DFT (r2SCAN) run on orthorhombic ScZrAl₂ [Cmmm, orthorhombic] finished: mean atoms-in-molecules (AIM) charge on Sc = 1.24 e, mean atoms-in-molecules (AIM) charge on Zr = 0.75 e, mean atoms-in-molecules (AIM) charge on Al = -0.99 e
DFT (r2SCAN) run on orthorhombic YAgO [Cmce, orthorhombic] finished: optical reflectivity R at 450 nm = 34 %, optical reflectivity R at 550 nm = 44 %, optical reflectivity R at 633 nm = 48 %, optical reflectivity R at 650 nm = 49 %
hybrid DFT (HSE06) run on CuTa2F12 [P-1] finished: computed band-gap energy = 4.98 eV
DFT (r2SCAN) run on monoclinic AgZnGa₆ [C2/m, monoclinic] finished: Ga 4p orbital occupancy per atom = 2.0, occupied Ga 4p band centre relative to E_F = -3.77 eV
DFT (r2SCAN) run on hexagonal MgZnSn [P6₃mc, hexagonal] finished: electronic density of states at the Fermi level N(E_F) = 0.24 per eV per atom
DFT (r2SCAN) run on tetragonal Cu₂BeSiSe₄ [I-42m, tetragonal] finished: bulk/shear modulus ratio = 2.08, longitudinal sound velocity v_L = 4.96 km s⁻¹, transverse wave speed c_T = 2.69 km s⁻¹, average speed of sound = 3.00 km s⁻¹, Θ_D = 330 K, minimum phonon thermal conductivity = 0.79 W/m-K
r²SCAN+U run on orthorhombic Ba₃Fe₂TiO₈ [Ama2, orthorhombic] finished: formation energy from the elements = -2.71 eV per atom
DFT (r2SCAN) run on Ca2Ru2SnSi [P4mm] finished: computed band-gap energy = 0.00 eV
r²SCAN+U run on orthorhombic SnV₂WO₈ [Cmmm, orthorhombic] finished: net magnetization = 0.00 μB/atom
DFT (r2SCAN) run on cubic Na₁₆Ba₆N [Im-3m, cubic] finished: average Bader volume of Na = 31.9 Å3, average Bader volume of Ba = 54.2 Å3, average Bader volume of N = 22.2 Å3
DFT (r2SCAN) run on SrPtCu [Imma] finished: C44 = 38.7 GPa, C55 = 46.4 GPa, C66 = 29.3 GPa
DFT (r2SCAN) run on orthorhombic CaNiAu [Imma, orthorhombic] finished: average volume per atom = 17.9 Å^3/atom
r²SCAN+rVV10 run on monoclinic BaCaSb₄ [Pm, monoclinic] finished: λ at the reflectance dip = 660 nm, reflectivity at the dip wavelength = 45 %
r²SCAN+rVV10 run on triclinic C₁₂H₄N₂S₂ [P-1, triclinic] finished: C45 = -1.7 GPa, C46 = 0.1 GPa, C56 = 1.0 GPa
DFT (r2SCAN) run on Ca2Ir2Al [C2/c] finished: C11 = 165 GPa, C12 = 69.5 GPa, C13 = 88.9 GPa, C22 = 118 GPa, C23 = 57.7 GPa, C33 = 146 GPa
DFT (r2SCAN) run on cubic ZrPtGe [F-43m, cubic] finished: bulk elastic modulus = 157 GPa
DFT (r2SCAN) run on cubic YAg₃Pd₄O₁₂ [Im-3, cubic] finished: ε_1 at 633 nm = 7.2, ε″(633 nm) = 12
DFT (r2SCAN) run on tetragonal Sc₂ZrGaN [P4/mmm, tetragonal] finished: electronic density of states at the Fermi level N(E_F) = 0.46 per eV per atom
r²SCAN shifted to the HSE06 gap run on trigonal Rb₃TlV₂O₈ [P-3m1, trigonal] finished: ordinary refractive index at 589 nm = 1.91, n (E ∥ c, λ = 589 nm) = 1.97
r²SCAN+rVV10 run on monoclinic Ba₃Ge₂N₂ [P2₁/m, monoclinic] finished: bare Drude plasma energy = 1.97 eV, minimum unscreened plasma energy over polarizations = 0.41 eV, energy of the lowest plasmon mode = 10.55 eV, solar absorptivity of the opaque material = 69 %, T_lum (film thickness 10 nm) = 47 %, spectral width of the indefinite-permittivity range = 0.60 eV
DFT (r2SCAN) run on tetragonal Ba₂Pt₃CuSn₄ [P-4m2, tetragonal] finished: bare Drude plasma energy = 4.20 eV, minimum unscreened plasma energy over polarizations = 3.33 eV, energy of the lowest plasmon mode = 11.73 eV, plasmonic FOM (−Re ε/Im ε) at 633 nm = 0.52, solar absorptivity of the opaque material = 40 %, T_lum (film thickness 10 nm) = 35 %
DFT (r2SCAN) run on orthorhombic Sc₅Rh₂In₄ [Pbam, orthorhombic] finished: average Bader volume of Sc = 12.1 Å3, average Bader volume of Rh = 24.8 Å3, average Bader volume of In = 28.7 Å3
DFT (r2SCAN) run on tetragonal Ca₁₄LaMg [P4/mmm, tetragonal] finished: bulk elastic modulus = 18 GPa
r²SCAN+rVV10 run on orthorhombic Rb₂NaI₃ [Immm, orthorhombic] finished: V_zz(Rb) = 0.92 ×10²¹ V/m², Rb quadrupolar asymmetry parameter η_Q = 0.69, Rb quadrupolar coupling constant C_Q (absolute value) = 2.96 MHz, highest zero-field quadrupole resonance frequency of the Rb nuclei = 1.59 MHz, V_zz(Na) = 0.41 ×10²¹ V/m², Na quadrupolar asymmetry parameter η_Q = 0.59